Calculated properties

| crystal | case | method | ∠(C–Ru–S)_max [degrees] |
|---|---|---|---|
| gaseous Ru(CO)4(SMe2)⁺ | doublet, cation of: tetracarbonyl(dimethyl sulfide)ruthenium | ωB97X-D3(BJ) | 169 |